DFT results

At the phonons alone in PBEsol, at 300 K level, WC-type NbN (space group P-6m2) shows a mean free path of electrons at 300 K of 20.4 nm.
At the phonons alone in PBEsol, at 300 K level, Sc2SiBSe (space group P-6m2, No. 187) shows a mean free path of electrons at 300 K of 9.6 nm.
According to phonons alone in PBEsol, at 300 K, Sc8N7 (space group Fm-3m, No. 225) has a mean free path of electrons at 300 K of 15.1 nm.
At the phonons alone in PBEsol, at 300 K level, rocksalt HfC shows a mean free path of electrons at 300 K of 24.2 nm.